GGA-PBEsol run on Al6 Cu1 Ge1 La2 (space group P4mm, no. 99) finished: C33 = 117.3 GPa, C44 = 34.82 GPa, Poisson's ratio (Hill) = 0.304, polycrystalline longitudinal sound velocity = 5.177 km s⁻¹, S-wave velocity of the polycrystalline material = 2.745 km s⁻¹, Debye temperature from elastic constants = 338.0 K
GGA-PBEsol run on CaLa2PtO (space group P4/mmm) finished: C33 = 150.9 GPa, C44 = 20.63 GPa, Drude plasma energy ħω_p averaged over directions = 4.486 eV, in-plane Drude plasma frequency = 4.308 eV, ωp ∥ c = 4.822 eV, directionally averaged resistivity–mean free path product = 12.13 10⁻¹⁶ Ω m²
GGA-PBEsol run on RbLiZnSe2 (space group I-4m2) finished: C33 = 43.86 GPa, C44 = 13.78 GPa, Poisson's ratio (Hill) = 0.241, polycrystalline longitudinal sound velocity = 3.433 km s⁻¹, S-wave velocity of the polycrystalline material = 2.006 km s⁻¹, Debye temperature from elastic constants = 230.8 K
HSE06+D3(BJ) run on Se3 Te1 W2 (space group P-6m2, no. 187) finished: C33 = 96.08 GPa, C44 = 36.35 GPa, Poisson's ratio (Hill) = 0.175
GGA-PBEsol run on Ga3 Ir2 Pd1 (space group P4/mmm, no. 123) finished: C33 = 247.0 GPa, C44 = 53.33 GPa, Drude plasma energy ħω_p averaged over directions = 5.807 eV, in-plane Drude plasma frequency = 5.445 eV, ωp ∥ c = 6.469 eV, directionally averaged resistivity–mean free path product = 13.06 10⁻¹⁶ Ω m²
GGA-PBEsol run on Cu1 Li1 O4 Sr2 (space group P4/mmm, no. 123) finished: C33 = 185.2 GPa, C44 = 50.01 GPa, Poisson's ratio (Hill) = 0.264, polycrystalline longitudinal sound velocity = 5.988 km s⁻¹, S-wave velocity of the polycrystalline material = 3.391 km s⁻¹, Debye temperature from elastic constants = 477.9 K
GGA-PBEsol run on As2 Cu1 Sr2 Zn1 (space group P-6m2, no. 187) finished: C33 = 76.51 GPa, C44 = 32.80 GPa, Drude plasma energy ħω_p averaged over directions = 2.996 eV, in-plane Drude plasma frequency = 3.588 eV, ωp ∥ c = 1.081 eV, directionally averaged resistivity–mean free path product = 22.81 10⁻¹⁶ Ω m²
HSE12s run on Ba1 Mg1 N2 Rh2 (space group P4/mmm, no. 123) finished: C33 = 651.9 GPa, C44 = 8.80 GPa, Poisson's ratio (Hill) = 0.332